Simulation summary

Compound; Functional; Remark; Reaction energy from total electronic energies [eV]; Thermodynamic driving force as ΔG of reaction at 200 °C, each gas at 1 bar [eV]; Thermodynamic driving force as ΔG of reaction at 300 °C, each gas at 1 bar [eV]; Thermodynamic driving force as ΔG of reaction at 400 °C, each gas at 1 bar [eV]
reaction W((CH3)3CN)2(N(CH3)2)2(g) + CH3CH(CH3)OH(g) → W(s) + 2 CH3C(CH3)NH(g) + CH3C(CH3)O(g) + 2 CH3NCH2(g) + 2 CH4(g); rev-vdW-DF2; this method missed its lab check, putting depositions too far uphill; 3.10; -1.23; -2.04; -2.83